Computed values

adsorbate-free Pt (111) facet, Si atom (bonded to N and 3 C) of intact adsorbed SiMe3(NMe2), coverage 0.94 × 10¹⁴ cm⁻² / r²SCAN+rVV10 / bonded Si–N distance: 1.85 angstrom / min. Si-C bond distance: 1.85 angstrom / Si-C bond length (max): 1.88 angstrom / vertical position with respect to the top non-H surface atom prior to adsorption: 3.5 angstrom
Al3Sc (Pm-3m), randomly placed Zr atoms on Sc sites, 12.0 per 100 lattice sites, or 48% of the Sc sites / LDA on PBEsol geometries / g(EF), electronic density of states per atom at the Fermi level: 0.31 states/(eV atom)
AlN(0001) with 0.75 F per top-layer Al atom, C atom (in C2H5; bonded to 3 H and C, and to Al of the surface) of reacted ZnEt2 (split into C2H5Zn (on F) and C2H5 (on Al)), coverage 1.00 × 10¹⁴ cm⁻² / HSE06 ΔSCF on r²SCAN+rVV10 geometries (remark: its lab check passed, but had no case like this; the slab has an unscreened polarization field; the slab's own field lowers the top's lines by roughly 0.55 eV against the substrate's; other products may be lower) / EB(C 1s) (adsorbate-free surface E_vac = 0, calibrated to one experimental line): 290.89 eV
Rh (elemental rhodium) (Fm3̄m), (111) cleavage through a layer of substitutional Re on Rh sites, Γ_Re = 4.0 nm⁻² (1 per 4 primitive 2D cells), cell charge q = 0, cleaved between atomic planes spaced by 2.19 Å / r2SCAN (remark: not checked against measurements; r2SCAN probably overstates the clean faces' magnetism) / change in the work of rigid separation from the pure host value, per rhenium atom: 0.69 eV / σ_max of the rigid traction–separation curve: 37.7 GPa / relative change in maximum cleavage stress compared with the pristine crystal: 9.1 %
am-Ga₂O₃, O atom (bonded to 3 Ga; 2.64 Å from the defect) at interstitial H (charge -1; as H on metal; nearest metals Ga at 1.6 Å, Ga at 2.5 Å, Ga at 3.0 Å, Ga at 3.2 Å and Ga at 3.3 Å) / HSE06 on r²SCAN geometries (remark: such values missed their lab check; a learned potential made the glass; usually not the lowest form at this charge; includes a lasting rearrangement of the glass) / C_Q(¹⁷O): 5.12 MHz
a bilayer of SnSSe (S-Sn-Se from the bottom) on SnSSe (Se-Sn-S from the bottom) in AcB CbA stacking, sites lettered from the bottom, anions in capitals / r²SCAN+rVV10 (remark: not checked against measurements) / computed VBM–CBM gap: 1.10 eV
reaction of TaBr₂I₃ with HI to form TaBrI₄ and HBr in the gas phase / transition-state theory with Eckart tunneling on PBE0-D3(BJ)//ωB97X-D3(BJ) (remark: the same calculation in ωB97M-V missed its lab check on rates) / log10(k∞/cm³ molecule⁻¹ s⁻¹) at 100 °C: -15.8 / log10(k∞/cm³ molecule⁻¹ s⁻¹) at 200 °C: -15.4 / log10(k∞/cm³ molecule⁻¹ s⁻¹) at 300 °C: -15.0 / log10(k∞/cm³ molecule⁻¹ s⁻¹) at 400 °C: -14.7
monoclinic hafnium(IV) oxide, (Ba_Hf + Hᵢ) complex, total spin moment of 1 μB in the -2 charge state and 0 μB in the -3 charge state / r2SCAN (remark: one charge is never the lowest (negative U); such barriers missed their lab check, and real ones can be far lower) / classical activation energy for electron capture at charge -2, from the CC diagram: 0.12 eV / Marcus barrier height for electron trapping at the defect with charge -2: 0.30 eV
one additional O atom incorporated in an amorphous ZrB₂ matrix, mean over sampled cells, zero-point vibrations neglected / RPBE on rescaled r²SCAN geometries (remark: not checked against measurements; a most stable site has a host atom moved to another place, and a lower one may have been missed; a cell of the glass isn't fully settled; a learned potential made the glass) / lowest site solution energy per atom referenced to gaseous O₂ in its triplet state: -3.38 eV
am-In₂O₃, O atom (of a hydroxyl; neighbours In at 2.11 Å (which has 6 O), In at 2.24 Å (6 O), In at 2.40 Å (5 O); H at 1.022 Å; 1.02 Å from the defect) at interstitial H (charge -1; as a hydroxyl; nearest metals In at 2.4 Å, In at 2.5 Å, In at 2.7 Å, In at 2.9 Å and In at 2.9 Å) / r2SCAN (remark: not checked against measurements; a learned potential made the glass; it may ionize in a larger cell; metals trap two of the electrons, and in HSE06 such forms are almost never as stable as charge +1; includes a lasting rearrangement of the glass; without the cell's charged background, about 0.2 eV higher per unit of positive charge; with the core hole its sign may differ) / ΔEB(O 1s, initial state) with respect to the pristine-film O average: 0.56 eV / initial-state ΔBE(O 1s) vs. the same atom without the defect: 0.29 eV
anatase-phase TiO₂ in which 1 B and 1 Ta replace Ti atoms in a cell of 16 formula units, minimum-energy configuration among those examined, symmetry P1, at zero applied stress / r²SCAN+rVV10 (remark: not checked against measurements) / maximum displacement of oxygen atoms from their ideal sites: 0.42 angstrom
VN (vanadium(III) nitride) (Fm3̄m), sheared along [112̄] on (111), cell otherwise free to relax / r2SCAN (remark: in r2SCAN the structure is unstable, or nearly so, even before it's strained) / elastic strain energy per atom at a shear strain of 21%: 164.0 meV atom⁻¹ / elastic strain energy per atom at a shear strain of 24.5%: 217.4 meV atom⁻¹ / elastic strain energy per atom at a shear strain of 28%: 278.9 meV atom⁻¹ / elastic strain energy per atom at a shear strain of 31.5%: 347.5 meV atom⁻¹ / elastic strain energy per atom at a shear strain of 35%: 422.5 meV atom⁻¹ / elastic strain energy per atom at a shear strain of 38.5%: 502.5 meV atom⁻¹
SiH₄* → SiH₃* + H* on the Ni-terminated (100) surface of δ-Ni₂Si (b < a < c setting) with 5.7 CO/nm² preadsorbed, periodic surface cell of 1.05 square nanometres / harmonic transition-state theory on rev-vdW-DF2 (remark: this method missed its lab check on clean surfaces' barriers; the layer rearranges into a higher form than its reference, and a lower one may exist; no saddle was found on the path) / log10 of the site-normalized backward rate constant in s⁻¹ at unit coverages, 300 °C: 13.1 / log10 γ (reaction probability per gas-phase collision with the surface, no blocking by the layer, 300 °C): 0.0
SiH₃SiHSiH₃ adsorbed on Si-terminated TaSi₂(101̄2) precovered with 7.9 Br per nm², periodic surface cell of 1.53 square nanometres / rev-vdW-DF2 (remark: this method missed its lab check on clean surfaces; the surface itself rearranges; an adsorbed state may be short-lived; an adsorbate has partly split; the layer has a lower arrangement that the search missed; may include a further rebuilding of the surface) / shift in adsorption energy vs. the clean surface (positive if weaker): 1.97 eV
additional molybdenum atom in the amorphous GeS₂ matrix, charge state q = +1, lowest-energy site per supercell, averaged over supercells / r2SCAN (remark: this method missed its lab check; a learned potential made the glass; the guest binds to a flaw of the glass in some cells) / minimum interatomic distance to Mo: 2.38 angstrom
TaCl₅ on clean Al(111), adsorbed without dissociation, 0.91/nm² / vdW-DF2 (remark: the slab relaxes otherwise than in r2SCAN+rVV10) / d_min(Ta_ads-Al_surf): 2.76 angstrom
the gas-phase dissociative ionization e⁻ + MgCp2(NH3) → MgCp(NH3) + Cp⁺ + 2 e⁻ / B2GP-PLYP-D3(BJ)//ωB97X-D3(BJ) (remark: not checked against measurements) / 0 K thermochemical limit for the reaction: 11.62 eV
α-Al₂O₃(0001) hydroxylated to 5.1 terminal OH/nm² and 5.1 bridging OH/nm², reaction O-H* + WF6 → O-WF5* + HF (first ligand exchange), computational cell spanning 1.37 nm^2 / r²SCAN+rVV10 / zero-point vibrational energy (ZPVE) correction to the barrier from the adsorbed state: -0.11 eV / zero-point correction to ETS − E(separated reactants): -0.04 eV / change in zero-point energy upon adsorption, before any reaction: 0.07 eV / ZPE correction to the reaction energy from separated reactants to separated products: -0.06 eV
4H-carborundum, (B_C + P_C) complex, 4H polytype, charge +1, spin 1/2, on the quasi-cubic site of C and the quasi-cubic site of C, about C1 symmetry, nucleus: Si with 3 C at 1.88 to 1.89 Å and 1 B at 1.94 Å, 1.94 Å from the atom with the most spin, mean of 2 alike / r²SCAN on HSE06 geometries (remark: the isotropic part lacks core polarization) / Fermi-contact hyperfine coupling a for silicon-29: 18.4 MHz / anisotropic ²⁹Si hyperfine constant b (A∥ = a + 2b): 0.48 MHz
monoclinic ZrO2 (P21/c), interstitial O, net spin 1 μB at charge +1 and 0 μB at charge 0 / DD-r²SCAN (remark: one charge is never the lowest (negative U)) / (+1/0) defect level above the top of the valence band: 1.30 eV / (+1/0) defect level below the bottom of the conduction band: 4.71 eV
the reaction Ir(hfac)(CO)2* → Ir(hfac)(CO)* + CO* on Ir(111) precovered with 11.2 Al per nm², 1.61 nm² cell, hfac: hexafluoroacetylacetonate / rev-vdW-DF2 (remark: this method missed its lab check on clean surfaces' barriers; the surface itself rearranges; the search may have missed a lower arrangement of the layer) / apparent activation barrier, referenced to the gas-phase reactant: -4.84 eV
MoS₂ (moly disulfide) (P6₃/mmc), 2H, (0001)[11̄00] shear, all other stress components relaxed / rev-vdW-DF2 / true stress in shear at 5.7% strain: 0.58 GPa / true stress in shear at 6.1% strain: 0.55 GPa / true stress in shear at 7% strain: 0.42 GPa
a-In-Zn-O (cation ratio In:Zn = 1:3), Zn atom (bonded to 4 O; 3.46 Å from the defect) at interstitial H (charge -1; as H on metal; nearest metals Zn at 1.5 Å, Zn at 1.8 Å, Zn at 2.1 Å, Zn at 2.7 Å and Zn at 3.1 Å) / r2SCAN (remark: such values missed their lab check; a learned potential made the glass; usually not the lowest form at this charge) / electric quadrupole interaction constant C_Q(⁶⁷Zn): -17.8 MHz / quadrupolar asymmetry: 0.43
ZnO in the NaCl (B1) structure containing 4.17% sodium and 4.17% gallium on the metal sites, unstressed, disorder represented by a single Zn₄₄Na₂Ga₂O₄₈ quasirandom cell / r2SCAN (remark: the same calculation in r2SCAN+rVV10 missed its lab check) / total energy relative to the wurtzite structure: 175.6 meV per formula unit
gaseous SnH, name: tin monohydride / binary-encounter-Bethe (BEB) theory on G0W0 levels//ωB97X-D3(BJ) (remark: not checked against measurements) / total electron-impact ionization cross section at 8 eV: 0.248 Å² / total electron-impact ionization cross section at 10 eV: 0.905 Å² / total electron-impact ionization cross section at 12 eV: 1.84 Å² / total electron-impact ionization cross section at 15 eV: 2.94 Å² / total electron-impact ionization cross section at 20 eV: 4.40 Å² / total electron-impact ionization cross section at 30 eV: 5.68 Å²
Ru(CO)₄* → Ru(CO)₃* + CO* step on a mixed Ru/Si-terminated CsCl-type RuSi(110) slab carrying 14.4 extra Si atoms per nm², periodic surface cell of 0.97 square nanometres / RPBE//rev-vdW-DF2 / apparent activation barrier, referenced to the gas-phase reactant: -0.19 eV
O vacancy with added N near the SiO₂/Si(001) interface (model 3), in the amorphous SiO₂, 1.8 Å away from interface 1 / HSE06 (remark: one site in one model; the defect moves or rebonds away from this site; its depth differs with its charge) / M_tot (spin) for charge state 0: 1 μB / shortest bond length of the N atom, to Si, charge state 0: 1.729 angstrom / IAO charge on the nitrogen atom (q = 0): -1.08 e / Hirshfeld spin moment of the Si atom carrying the most spin, charge state 0: 0.49 μB
bulk ZnO (P63mc) in which phosphorus occupies 2.78% of the zinc positions (impurity density 1.2×10²¹ cm⁻³), periodic neutral dopants, r2SCAN lattice of the undoped material, dopant site symmetry m, SOC not included / TASK on r²SCAN geometries (remark: not checked against measurements; another form is close in energy, and other methods may prefer it) / computed in-gap impurity band centroid above the valence band edge: 0.53 eV / computed bottom of the impurity band in the band gap, measured from the valence band maximum: 0.36 eV / computed upper edge of the dopant-induced band in the gap with respect to the valence-band maximum: 0.61 eV / in-gap impurity band (IB) occupancy: 100 % / percentage phosphorus character of the dopant-induced band in the gap: 20 % / fraction of the in-gap impurity band localized on the nearest neighbors of P: 57 %
InN(0001):H, reaction GaCl(g) + H* → GaHCl* (insertion in a surface bond) at a surface In atom, H on 3 of every 4 surface atoms, 1.30 nm² slab cell / transition-state theory on r²SCAN+rVV10 (remark: not checked against measurements) / log10(k/s⁻¹) from the adsorbed state at 400 °C: 3.5 / log10(k/s⁻¹) from the adsorbed state at 550 °C: 5.2 / log10(k/s⁻¹) from the adsorbed state at 700 °C: 6.3
α-cristobalite SiO₂(101) at a surface chlorine coverage of 4.9 nm⁻², C atom (in CH3; bonded to 3 H, and to Si of the surface) of reacted AlMe3 (split into C2H6AlCl (with Cl from the slab, with no bond to the surface) and CH3 (on Si)), coverage 0.61 × 10¹⁴ cm⁻² / PBEsol ΔSCF on r²SCAN+rVV10 geometries (remark: its lab check passed, but had no case like this; other products may be lower) / EB(C 1s) (adsorbate-free surface E_vac = 0, calibrated to one experimental line): 289.68 eV
W (wolfram) (Im3̄m), one argon atom captured by a single vacancy, Ar in 14-fold W coordination / r2SCAN / minimum Ar-W distance: 2.78 angstrom / distance from Ar to the nearest ideal W lattice site (vacant): 0.00 angstrom
unsupported 8-cation-layer Hf₀.₅Zr₀.₅O₂ (201) slab cleaved from the antipolar Pbca phase, indexing cell: 10.0 × 5.2 × 5.1 Å, cation order: alternating Hf/Zr planes, H₂O coverage: 6 per 75 Å² cell on each face / r²SCAN+rVV10 (remark: not checked against measurements; some molecules are loosely bound and turn easily; sensitive to the arrangement of H; the k-mesh can miss a band edge) / EA (bulk band edge, higher-vacuum-level surface): 2.52 eV / χ (bulk CBM, lower-E_vac side): 2.29 eV